Computed values

optB86b-vdW run on FeCo₃Ni₂ [P2/m] (remark: doubtful: it includes the strain energy of another functional's geometry) finished: formation energy = 0.01 eV/atom
GGA-PBEsol run on FeCN₂ [P6̄m2] finished: formation energy = 0.18 eV/atom